Simulation summary

compound, symmetry, case, method, result
TiNbGe4, F222, "Ta on the Nb site (TaNb), with 25% tantalum", LDA, DOS near E_F (about ±0.4 eV) 0.371 states/eV per atom
ordered Si0.375Ge0.625, P-43m, -, r²SCAN, G_Hill 61.62 GPa; Young's modulus E in the Hill approximation 147.5 GPa; Voigt-Reuss-Hill Poisson ratio ν_VRH 0.197; Vickers hardness predicted by an empirical model 9.305 GPa; longitudinal sound velocity v_l (polycrystalline) 6.173 km/s; polycrystalline transverse sound velocity 3.792 km/s